Computed values

MnFe$_2$ in Cmme, +2.4% biaxial strain parallel to (100)
functional: MEAM (force field)
strain energy: 8.126 meV per atom
mean biaxial stress (tension positive): 4.496 GPa

Ba$_2$AlTaO$_6$ in Fm$\bar{3}$m
functional: AM05
heat of formation: -3.11 eV/atom